With LDA, we obtain for LiCu2VS4 (space group P-42m) (remark: doubtful) a static k value of 6.7.